DFT results

- intermediate in the aqueous oxidation of the Si-As bond of SiH2(OH)-AsH2 (a cluster model of arsenic-doped silicon) by H2O2 with HF, 3 further explicit waters, etchant at 1 mol/L, its parts already together, multistep oxidation; at this point: adduct: ωB97M-V/SMD//B3LYP-D4 Si-As Wiberg bond order (bond to the leaving group) 0.71, intrinsic atomic orbital charge on the central Si 1.07 e, intrinsic atomic orbital charge on the leaving As -0.24 e
- the gas-phase dissociative ionization e⁻ + GaCl2(hmds) → GaCl(hmds)⁺ + Cl + 2 e⁻, hmds: bis(trimethylsilyl)amido: PBE0-D3(BJ)//ωB97X-D3(BJ) (remark: not checked against measurements) thermochemical threshold energy at 0 K 10.71 eV
- the reaction Rh(CH2CHCHCH2)(Cp)* → Rh(CH2CHCHCH2)* + (Cp)* on Rh(111) precovered with 10.2 O per nm², 1.57 nm² cell: harmonic transition-state theory on RPBE//rev-vdW-DF2 (remark: the saddle has no imaginary mode on a rigid slab; may be too fast, as any rise to the separated fragments isn't counted) log10 of the reaction probability per collision from the gas (300 °C, if the layer doesn't block it) -18.2
- near-interface V_C at SiO2/4H-SiC(1-100), 2.0 Å into the 4H-SiC from interface 1, at a site bonded to 4 Si: TASK (remark: one site in one model; shallow levels aren't counted; the defect moves or rebonds away from this site; includes a wider rearrangement of the stack) stable charge with the Fermi level at the VBM of 4H-SiC 2 e, stable charge with the Fermi level at the CBM of 4H-SiC -2 e
- zinc-blende boron monoarsenide, Ni on the B site (Ni_{B}), in its lowest form at each charge: HSE06 (remark: not checked against measurements) lowest principal value of the elastic dipole (positive if it expands the crystal) (charge -1, Fermi level at the valence band top) 6.9 eV, middle principal value of the elastic dipole (positive if it expands the crystal) (charge -1, Fermi level at the valence band top) 7.5 eV, highest principal value of the elastic dipole (positive if it expands the crystal) (charge -1, Fermi level at the valence band top) 16.1 eV
- regular O atom (as a self-trapping site) near the interface of amorphous HfO2 on amorphous SiO2, 1.1 Å into the amorphous HfO2 from interface 1, at a site bonded to 2 Hf: HSE06 (remark: one site in one model; a metastable level; the glass itself may hold the carrier; this method missed its lab check) vertical level above valence band of amorphous HfO2 (charge +1 to 0) 1.85 eV, relaxation energy after the vertical transition (charge +1 to 0) 1.73 eV, mass-weighted displacement ΔQ between the charge states (+1/0) 4.8 amu^½ Å
- a-In-Ga-O (cation ratio In:Ga = 2:1), O atom (bonded to 2 In and 1 Ga; 3.84 Å from the defect) at an O vacancy (charge 0; the missing O was bonded to 2 In and 1 Ga; nearest metals In at 1.7 Å, In at 1.9 Å, Ga at 2.0 Å, In at 3.6 Å and In at 3.8 Å): r2SCAN (remark: not checked against measurements; a learned potential made the glass; with the core hole its sign may differ) initial-state O 1s binding-energy shift (relative to its element's mean in the defect-free film) 0.09 eV, initial-state O 1s binding-energy shift (relative to the same atom without the defect) 0.02 eV
- SnSSe (Se-Sn-S from the bottom) on SnS2 bilayer in AbC AbC stacking, sites lettered from the bottom, anions in capitals, strained to a common lattice: rev-vdW-DF2 (remark: not checked against measurements) valence band maximum relative to the vacuum above -6.390 eV, conduction band minimum relative to the vacuum above -5.718 eV
- alpha-aluminum(III) oxide, Ge-Ge pair (Ge_{Al}–Ge_{Al}), charge +1, spin 1/2, about C3 symmetry, nucleus: O with 2 Al at 1.85 to 1.88 Å and 1 Ge at 1.93 Å, 2.25 Å from the atom with the most spin, mean of 3 alike: DD-PBE0 on HSE06 geometries (remark: this charge is never the stable one) isotropic ¹⁷O hyperfine coupling a -60.1 MHz, axial ¹⁷O hyperfine coupling b (A∥ = a + 2b) -11.3 MHz, net spin on the atom (in its Voronoi cell) 0.070 electrons
- IrCl3 + HI → IrHCl3I (gas phase, oxidative addition): transition-state theory with Eckart tunneling on ωB97M-V//ωB97X-D3(BJ) (remark: this method missed its lab check on rates; overstated, as the saddle lies below the reactants; may be far slower at low pressure; strong spin-orbit coupling is left out) log10 of the reaction probability per collision (100 °C, high-pressure limit) -0.1, log10 of the reaction probability per collision (200 °C, high-pressure limit) -0.5, log10 of the reaction probability per collision (300 °C, high-pressure limit) -1.0, log10 of the reaction probability per collision (400 °C, high-pressure limit) -1.3
- amorphous In-Ga-Zn oxide (In:Ga:Zn = 1:1:2), Zn atom (bonded to 4 O at 1.94 to 2.03 Å), defect-free, quenched sample 7: r²SCAN with semicore states (remark: such values missed their lab check; a learned potential made the glass) quadrupole coupling C_Q of ⁶⁷Zn 11.5 MHz
- loss of one H atom from adsorbed CH3NNH to the Pt(111) surface, leaving CH3NN* and H*: harmonic transition-state theory on rev-vdW-DF2 (remark: this method missed its lab check on barriers) log10 of the forward rate constant in s⁻¹ (200 °C) 7.2, log10 of the forward rate constant in s⁻¹ (300 °C) 8.2, log10 of the forward rate constant in s⁻¹ (400 °C) 8.8, log10 of the backward rate constant in s⁻¹ (300 °C, per site at unit coverages) 4.4, log10 of the reaction probability per collision from the gas (300 °C) 0.0
- rock salt AlN with Ca on 4.17% of the cation sites and Sn on 4.17% of the cation sites, stress-free, one quasi-random Al44Ca2Sn2N48 cell: r2SCAN (remark: the same calculation in r2SCAN+rVV10 missed its lab check) energy relative to the wurtzite phase 383.2 meV per formula unit
- clean Si-Co-Si trilayer-terminated CoSi2(111), surface Si atom (bonded to 3 Co and 3 Si, and to Cl of the adsorbate; level with the adsorbate-free surface's top heavy atom) beside intact adsorbed WCl5, coverage 0.91 per nm²: r²SCAN ΔSCF on r²SCAN+rVV10 geometries (remark: its lab check passed, but had no case like this; may be in another magnetic state; at best metastable, as a reacted form is lower) core-level Si 2p3/2 binding energy (from the Fermi level, calibrated to one measured line) 99.40 eV, core-level Si 2p3/2 binding-energy shift (relative to the substrate's own line) 0.01 eV, initial-state part of the Si 2p3/2 shift (relative to the substrate's own line) 0.37 eV, final-state (screening) part of the Si 2p3/2 shift (relative to the substrate's own line) -0.36 eV
- reaction Ni(dmap)2* → Ni(CH3N(CH3)CHCH(CH3)O)(dmap)* + H* on Ni/Si-terminated NiSi(111), dmap: 1-dimethylamino-2-propoxide: r²SCAN+rVV10//rev-vdW-DF2 (remark: the same calculation in rev-vdW-DF2 missed its lab check; the barrier may be far too high, as the path may not begin at the reactant's lowest pose) energy of the transition state relative to the gas-phase reactant -2.83 eV
- ferroelectric orthorhombic hafnium(IV) oxide, N-N pair (N_{O}–N_{O}), charge +3, spin 1/2, on the O site with 3 Hf at a mean 2.10 Å and the O site with 4 Hf at a mean 2.18 Å, about C1 symmetry, nucleus: O with 3 Hf at 1.96 to 2.12 Å, 3.06 Å from the atom with the most spin: DD-PBE0 on HSE06 geometries (remark: the electron may be partly the host's own) isotropic ¹⁷O hyperfine coupling a -1.83 MHz, axial ¹⁷O hyperfine coupling b (A∥ = a + 2b) -3.90 MHz, net spin on the atom (in its Voronoi cell) 0.025 electrons
- alpha-quartz silicon(IV) oxide, Ir on the Si site (Ir_{Si}), charge -2, spin 1/2, about C1 symmetry, nucleus: O with 1 Si at 1.58 Å and 1 Ir at 1.98 Å, 1.98 Å from the atom with the most spin: r²SCAN on HSE06 geometries quadrupole coupling eQVzz/h of ¹⁷O -4.02 MHz, net spin on the atom (in its Voronoi cell) 0.094 electrons
- reaction Al(dmap)* → Al* + dmap* on Al/Cu-terminated θ-CuAl2(101), dmap: 1-dimethylamino-2-propoxide: optB88-vdW//rev-vdW-DF2 (remark: the same calculation in rev-vdW-DF2 missed its lab check; the saddle has no imaginary mode on a rigid slab) activation barrier from the adsorbed reactant 1.04 eV
- a-In-Zn-O (cation ratio In:Zn = 1:1), O atom (bonded to 1 In and 3 Zn; 3.39 Å from the defect) at interstitial H (charge +1; as a hydroxyl; nearest metals In at 2.6 Å, Zn at 2.6 Å, In at 2.6 Å, In at 2.7 Å and In at 3.2 Å): r2SCAN (remark: such values missed their lab check; a learned potential made the glass; the sign means little, as η is near 1) quadrupole coupling C_Q of ¹⁷O -2.32 MHz, field-gradient asymmetry η 0.96
- argutite (germanium(IV) oxide), Os on the Ge site (Os_{Ge}), net spin 0 μB at charge +2 and 1 μB at charge +1: HISS (remark: a lower electronic state was found; such values missed their lab check) emission width at 0 K (electron capture at charge +2) 0.61 eV
- hexagonal boron nitride, C on the B site (C_{B}), at the measured lattice, charge -1, atom: B with 3 N at 1.43 to 1.46 Å, 2.5 Å from the defect: HSE06 ΔSCF on r²SCAN geometries (remark: such values missed their lab check, which had only other elements) core-level B 1s binding-energy shift (relative to the perfect crystal) -1.75 eV
- an N vacancy near the interface of Al2O3 on Al0.25Ga0.75N(0001), 4.0 Å into the Al0.25Ga0.75N from interface 1, the Ga face, (0001), of Al0.25Ga0.75N against Al2O3: HISS (remark: one site in one model; shallow levels aren't counted) stable charge with the Fermi level at the VBM of Al0.25Ga0.75N 3 e, stable charge with the Fermi level at the CBM of Al0.25Ga0.75N -1 e
- copper (space group Fm-3m, #225), (100) cleavage through a layer of interstitial O, 3.92 O per nm² or 1 per 4 primitive cells of the plane, neutral cell, cut between atomic planes 1.79 Å apart: r2SCAN traction (at a rigid opening of 2.2 Å) 3.06 GPa
- monoclinic ZrO2 (space group P21/c), Ge on Zr's site next to Ti on Zr's site, charge +1, spin 1/2, about C1 symmetry, nucleus: Zr with 7 O at 2.02 to 2.32 Å, 2.23 Å from the atom with the most spin: HSE06 (remark: a lower, rearranged state exists; the isotropic part is numerically unsure by about 3 MHz; the isotropic part lacks core polarization) principal ⁹¹Zr hyperfine value (smallest in size) 5.73 MHz, principal ⁹¹Zr hyperfine value (middle in size) 7.78 MHz, principal ⁹¹Zr hyperfine value (largest in size) 8.16 MHz
- a-Ga-Zn-O (cation ratio Ga:Zn = 1:2), O atom (neighbours Zn at 1.90 Å (which has 4 O), Zn at 1.96 Å (4 O), Zn at 1.96 Å (4 O); 5.65 Å from the defect) at an O vacancy holding one H (charge 0; as H on metal; the missing O was bonded to 2 Ga and 1 Zn; nearest metals Zn at 1.6 Å, Ga at 2.0 Å, Ga at 2.6 Å, Ga at 3.2 Å and Zn at 3.2 Å): HSE06 on r²SCAN geometries (remark: a learned potential made the glass; it may ionize in a larger cell; this form is never the stable one in HSE06) net s spin on the atom (in its PAW sphere) 0.006 electrons, net p spin on the atom (in its PAW sphere) 0.048 electrons
- monoclinic gallium sesquioxide, Ba on the Ga site (Ba_{Ga}), tetrahedral Ga site, charge -1, no free-carrier scattering, averaged over directions: HSE06 (partly with r²SCAN force constants) + T-matrix and Boltzmann transport (remark: the same calculation in r2SCAN missed its lab check on dopants that give free carriers; the defect's scattering is probably a little low) threshold defect concentration (lowering the lattice thermal conductivity at 300 K by 10%) 8.9e+18 cm⁻³, threshold defect concentration (lowering the lattice thermal conductivity at 300 K by 50%) 1.8e+20 cm⁻³
- Si(111) with a full monolayer of H, one bound to each top Si atom, surface Si atom (bonded to H and 2 Si, and to Br of the adsorbate; 0.6 Å above the adsorbate-free surface's top heavy atom) beside reacted Br2 (split into 2 × Br (on Si)), coverage 0.87 per nm²: PBEsol ΔSCF on r²SCAN+rVV10 geometries (remark: its lab check passed, but had no case like this; other products may be lower) core-level Si 2p3/2 binding energy (from the vacuum level of the adsorbate-free surface, calibrated to one measured line) 104.93 eV, core-level Si 2p3/2 binding-energy shift (relative to the substrate's own line) 0.81 eV
- AlH2Cl(a) → AlH2(a) + Cl(a) on the Al-terminated (10-11) face of Ni2Al3: harmonic transition-state theory on optB88-vdW//rev-vdW-DF2 (remark: the same calculation in rev-vdW-DF2 missed its lab check on barriers) log10 of the forward rate constant in s⁻¹ (200 °C) 9.8, log10 of the forward rate constant in s⁻¹ (300 °C) 10.3, log10 of the forward rate constant in s⁻¹ (400 °C) 10.6, log10 of the backward rate constant in s⁻¹ (300 °C, per site at unit coverages) 9.9, log10 of the reaction probability per collision from the gas (300 °C) 0.0
- a Ge dangling bond (backed by three O) with added F near the interface of GeO2 on Ge(110), 2.0 Å into the amorphous GeO2 from interface 2: r2SCAN (remark: one site in one model; the site was built around H, so may be tight; a lower structure may be missing; not checked against measurements) binding energy (positive if bound) relative to a free F atom (charge 0 before and after) 5.12 eV, binding energy (positive if bound) relative to a free F atom (Fermi level at the VBM of Ge) 5.12 eV, binding energy (positive if bound) relative to a free F atom (Fermi level at mid-gap of Ge) 5.12 eV, binding energy (positive if bound) relative to a free F atom (Fermi level at the CBM of Ge) 5.12 eV
- a-InGaZnO (In:Ga:Zn = 2:1:3), Zn atom (bonded to 5 O; 3.31 Å from the defect) at an O vacancy holding one H (charge -1; as H on metal; the missing O was bonded to 2 In and 1 Ga; nearest metals In at 1.9 Å, Ga at 1.9 Å, In at 2.4 Å, Zn at 2.6 Å and Zn at 3.3 Å): LAK on r²SCAN geometries (remark: such values missed their lab check; a learned potential made the glass; it may ionize in a larger cell; metals trap two of the electrons, and in HSE06 such forms are almost never as stable as charge +1; the sign means little, as η is near 1) quadrupole coupling C_Q of ⁶⁷Zn -23.4 MHz
- ruthenium monosilicide (space group Pm-3m, #221), W diffusion by exchange with a vacancy, on Si's site, paired with a vacancy of Si: RPBE on r²SCAN geometries (remark: not checked against measurements; an upper bound; activation energies built on it missed their lab check) migration barrier (in all three dimensions) 3.47 eV, top of the highest hop in which the guest moves (above the lowest guest-vacancy pair) 2.57 eV
- wurtzite ZnO, clean (10-10) surface, ordered monolayer of the phosphonic acid C11H25O4P (R-PO(OH)2 → RPO3H* + H*, R = 11-hydroxyundecyl, H* on a surface anion), 3.98 molecules per nm², 2 per cell: r²SCAN+rVV10 on rev-vdW-DF2 geometries (remark: not checked against measurements; a proton has passed between the heads, so the equation gives their average form) reaction energy per molecule (from the uncoated surface and the gas, negative if favourable) -4.05 eV